First-principles data

r²SCAN predicts that rhombohedral Ta₂MnAl₃ intermetallic (space group No. 166) has a cell volume per atom of 15.2 Å³ per atom.

r²SCAN predicts that RhCu7 (space group Fm-3m) has a shear modulus of 56 GPa and a modulus of elasticity of 153 GPa.

HSE06 gives rhombohedral CsDySe₂ (cesium dysprosium selenide) (space group No. 166) (remark: 4f levels left out) a theoretical bandgap of 2.61 eV.

r²SCAN gives the (111̄) face of monoclinic Cu₁₆Cd₇BeSi₈S₃₂ (space group No. 8) a surface energy of 0.59 J/m^2.

the study of doping limits (r2SCAN, against HSE06's band edges) predicts that monoclinic Cu₂HgGeSeS₃ (space group No. 8) has an EC − EF at the n-type doping limit of 0.14 eV and an EF − EV at the p-type doping limit of 0.17 eV.

r²SCAN gives monoclinic Ag₈GaAl₂ intermetallic (space group No. 12) a magnetization M of 0.00 μB per atom.

r²SCAN predicts that tetragonal BaMn₂Ge₂ (barium manganese germanide) (space group No. 139) has an E_form of -0.50 eV/atom.

G0W0 with spin-orbit coupling gives monoclinic MgZn₂Se₃ (magnesium zinc selenide) (space group No. 9) a theoretical bandgap of 3.15 eV.

r²SCAN gives the (101̄1) face of hexagonal ScFe₆Sn₆ intermetallic (space group No. 191) a surface energy of 1.07 J/m^2.

r2SCAN+rVV10 predicts that RbAuSnSe3 (space group P4cc) has a cell volume per atom of 30.0 Å³ per atom.

the study of doping limits (r2SCAN, against HSE06's band edges) gives CaFe2O4-type strontium scandate an EC − EF at the n-type doping limit of 0.14 eV and an EF − EV at the p-type doping limit of 0.66 eV.

DD-RSH-CAM predicts that orthorhombic Sc₂(HPO₃)₃ (space group No. 62) has a theoretical bandgap of 8.90 eV.